First-principles data

Formula, Symmetry, Method, Remark, net spin moment [μB/atom]
Li2BiSbSe4, R-3m, r2SCAN+rVV10, -, 0.00
LiDy2VO6, Pm, r2SCAN, 4f moments left out, 0.00
SiOSe, P21/c, r2SCAN, -, 0.00
ErLuO2(O2), Cm, r2SCAN, 4f moments left out, 0.00
In4Ta4MoSe10, R3m, rev-vdW-DF2, -, 0.00
Y4Ta20Bi4Sb7O4, C2/m, r2SCAN+rVV10, -, 0.00
Tl6Ti2O6Se, C2/m, r2SCAN+rVV10, -, 0.00
PoSe3, P-3m1, optB86b-vdW, -, 0.00